Computed values

crystal & space group & system & theory & remark & result \\
\hline
1T-NbS2 & P-3m1 & - & HSE06+D3(BJ) & - & near-Fermi-level density of states (DOS, window half-width ≈ 0.4 eV) 0.445 states/eV per atom \\
Sr$_{2}$GdRuO$_{6}$ & P2$_{1}$/c, no. 14 & neutral Gd-on-Ru antisite ($\mathrm{Gd_{Ru}}$), 40-site supercell & PBEsol & not the ground state & computed highest occupied to lowest unoccupied eigenvalue gap 0.000 eV \\
Ti$_{5}$Al$_{2}$C$_{3}$ MAX phase & - & - & optB88-vdW & - & near-Fermi-level density of states (DOS, window half-width ≈ 0.4 eV) 0.360 states/eV per atom \\
Zr$_{4}$InGeN$_{2}$(11$\bar{2}$0) & P$\bar{6}$m2, no. 187 & 8.1 Å thick layer & HSE06 & - & computed VBM–CBM gap 0.00 eV \\
Y3Cu4Si4 & C2/m & Li substituting for Cu, 1 in 12 & r2SCAN & - & substitution energy E$_{sub}$ 0.08 eV \\
BiSb$_{5}$SeTe$_{8}$ & Cm, no. 8 & sheet, layer count 2 & PBEsol+D3(BJ) & doubtful & electron affinity 4.39 eV \\
ScZr$_{9}$Al$_{2}$ & P4/mmm, no. 123 & - & PBEsol & - & near-Fermi-level density of states (DOS, window half-width ≈ 0.4 eV) 1.079 states/eV per atom \\
G-phase MnAl$_{12}$ & - & substitutional Au impurity at the Al site ($\mathrm{Au_{Al}}$), dopant: Au, 2.08% & HSE06 & - & near-Fermi-level density of states (DOS, window half-width ≈ 0.4 eV) 0.241 states/eV per atom \\
LaPdZnGe$_{2}$ & I$\bar{4}$m2, no. 119 & - & r2SCAN+SOC & - & near-Fermi-level density of states (DOS, window half-width ≈ 0.2 eV) 0.242 states/eV per atom \\
La2RhSi3 & P6/mmm & Ga substituting for Si, 1 in 12 & HSE06 & - & near-Fermi-level density of states (DOS, window half-width ≈ 0.4 eV) 0.373 states/eV per atom \\
Hf$_{5}$VC$_{2}$N$_{4}$ & P3m1, no. 156 & - & PBEsol+DMFT & - & largest screened d-shell local moment in the paramagnetic phase 0.459 μB; highest instantaneous on-site magnetic moment of the d electrons 1.861 μB \\
CoPt3 & Pm-3m & (111) surface, 11.1 Å film & vdW-DF-cx+SOC & - & near-Fermi-level density of states (DOS, window half-width ≈ 0.2 eV) 1.487 states/eV per atom; max. atomic spin moment m$_{s}$ 1.989 μB; highest atom-resolved orbital moment m$_{L}$ in absolute value 0.082 μB \\
Ta2Pd9Ga & P4/mmm & neutral Pd vacancy (site 3 of 4), 24-atom cell, from the pure elements & SOGGA & doubtful: it includes the strain energy of another functional's geometry & formation energy E$_{f}$ 2.77 eV \\
InGa$_{6}$N$_{7}$ & R3, no. 146 & neutral N vacancy ($\mathrm{V_{N}}$) (site 3 of 3), pure-element reservoirs, 28-atom supercell & HSE06 & doubtful: it includes the strain energy of another functional's geometry & formation energy E$_{f}$ 4.24 eV \\
YScMn2CSi2 & Cm & (010) surface, 3.7 Å film & r2SCAN+rVV10 & - & magnetic moment per atom 1.06 μ_B/atom \\
NiAl$_{2}$O$_{4}$ & I4$_{1}$/amd, no. 141 & - & TM & - & near-Fermi-level density of states (DOS, window half-width ≈ 0.4 eV) 0.423 states/eV per atom; spin polarisation in the vicinity of the Fermi level -100 %; max. atomic spin moment m$_{s}$ 1.624 μB \\
BaCuMnSe3 & Cmcm & (110) surface, 3.8 Å film & HSE06 & - & VBM depth below vacuum 4.93 eV \\
RuI$_{3}$ & P6$_{3}$/mcm, no. 193 & neutral O interstitial ($\mathrm{O_{i}}$), 24-site supercell & vdW-DF-cx & doubtful: the cells may differ in a second way, such as a distortion that only some of them made, so their differences needn't come from the stated change & near-Fermi-level density of states (DOS, window half-width ≈ 0.4 eV) 0.710 states/eV per atom \\
Sr$_{4}$Zn & Pm$\bar{3}$m, no. 221 & substitutional Ga impurity at the Zn site ($\mathrm{Ga_{Zn}}$), 1 out of 8 & optB88-vdW & - & substitution energy E$_{sub}$ -0.28 eV \\
La$_{2}$YIn$_{3}$Te$_{6}$ & C2/m, no. 12 & neutral Te interstitial ($\mathrm{Te_{i}}$), pure-element reservoirs, 36-atom supercell & HSE06 & doubtful: it includes the strain energy of another functional's geometry & formation energy E$_{f}$ 1.17 eV \\
NbRh$_{2}$Zn(100) & I4/mmm, no. 139 & 6.1 Å thick layer & MVS & - & E$_{vac}$ − E$_{F}$ 4.44 eV \\
SrCa$_{3}$Pd$_{4}$Cu$_{2}$Ge$_{6}$ & Cm, no. 8 & - & HSE06 & - & near-Fermi-level density of states (DOS, window half-width ≈ 0.4 eV) 0.392 states/eV per atom; mixing energy relative to Ca$_{2}$Pd$_{2}$CuGe$_{3}$ and Sr$_{2}$Pd$_{2}$CuGe$_{3}$ in the Amm2 structure -0.246 meV per atom \\
TaSn(001) & P2$_{1}$3, no. 198 & 10.8 Å thick layer & HSE06 & - & E$_{vac}$ − E$_{F}$ 4.07 eV \\
Y3AgZn2 & P4/mmm & (110) surface, 7.5 Å film & PET-OMAD-S (machine-learned potential) & - & surface energy per unit area 1.01 J/m2 \\
LaRu$_{2}$Ga$_{2}$B & P4/mmm, no. 123 & substitutional Sn impurity at the Ga site ($\mathrm{Sn_{Ga}}$), 1 out of 8 & PBEsol & - & near-Fermi-level density of states (DOS, window half-width ≈ 0.4 eV) 0.355 states/eV per atom \\
Ru$_{4}$Rh(10$\bar{1}$0) & P$\bar{3}$m1, no. 164 & 9.3 Å thick layer & HSE06 & - & near-Fermi-level density of states (DOS, window half-width ≈ 0.2 eV) 0.884 states/eV per atom \\
TaCoNiSi3 & R3m & (11-20) surface, 3.9 Å film & SOGGA & - & near-Fermi-level density of states (DOS, window half-width ≈ 0.2 eV) 0.574 states/eV per atom \\
Zr$_{3}$Fe$_{2}$Au(101) & P4/mmm, no. 123 & 8.9 Å thick layer & PBEsol & - & E$_{vac}$ − E$_{F}$ 3.90 eV \\
ordered Mg$_{0.4}$Zn$_{0.6}$Se(100) & I$\bar{4}$m2, no. 119 & 6.1 Å thick layer & r2SCAN & - & VBM depth below vacuum 5.83 eV \\
PtCu6 & R-3 & - & EAM (force field) & - & volume per atom 11.7 Å^3/atom \\
Pd$_{13}$Tl$_{9}$ & P$\bar{3}$m1, no. 164 & neutral Pd vacancy ($\mathrm{V_{Pd}}$) (site 1 of 4), 44-site supercell & HSEsol & - & near-Fermi-level density of states (DOS, window half-width ≈ 0.4 eV) 0.294 states/eV per atom \\
RhNi$_{3}$Ge$_{4}$ & Pm, no. 6 & neutral Ge vacancy ($\mathrm{V_{Ge}}$) (site 1 of 4), 32-site supercell & r2SCAN & - & mean outward displacement of first-shell atoms from the defect site 0.048 Å; largest displacement of a host atom 0.149 Å \\